Q: What does DFT (PBEsol) give for Mg2CdO3 (space group Immm)?
A: The cell volume per atom is 11 A^3/atom.